{"compound": "AgCuIn", "space_group": "P-6m2", "system": "at 6 gigapascals", "method": "r²SCAN", "change in volume [%]": -5.175}
{"compound": "RbCrTeO6", "space_group": "P312", "system": "at 5 gigapascals", "method": "GGA-PBEsol", "change in volume [%]": -9.666}
{"compound": "CsCdCoH6", "space_group": "P312", "system": "at 3 GPa", "method": "HSE06", "change in volume [%]": -7.894}
{"compound": "Lu2IrCo", "space_group": "P4/mmm", "system": "at 10 gigapascals", "method": "r²SCAN", "change in volume [%]": -6.639}
{"compound": "stannite-type Cu2HgSnS4", "system": "at 8 gigapascals", "method": "r²SCAN", "change in volume [%]": -8.632}
{"compound": "Cd2TeSO8", "space_group": "P-4m2", "system": "at 1 GPa", "method": "GGA-PBEsol", "remark": "doubtful: the cell may not be fully relaxed", "change in volume [%]": -1.833}
{"compound": "RaMnTeO6", "space_group": "P312", "system": "at 6 gigapascals", "method": "GGA-PBEsol", "change in volume [%]": -5.337}
{"compound": "Li2SrGeSe4", "space_group": "I-42m", "system": "at 1.5 GPa", "method": "HSE06", "change in volume [%]": -3.793}
{"compound": "ordered Ga0.875Al0.125Se0.625S0.375", "space_group": "P3m1", "system": "at 1 gigapascals", "method": "HSE06+D3", "change in volume [%]": -4.055}
{"compound": "IrNiSi", "space_group": "P4/nmm", "system": "at 6 gigapascals", "method": "r²SCAN", "change in volume [%]": -2.224}
{"compound": "Co2Ag2Cu3", "space_group": "R3m", "system": "at 3 GPa", "method": "GGA-PBEsol", "change in volume [%]": -1.797}
{"compound": "Y3CoZn2", "space_group": "P4/mmm", "system": "at 3 gigapascals", "method": "GGA-PBEsol", "change in volume [%]": -3.658}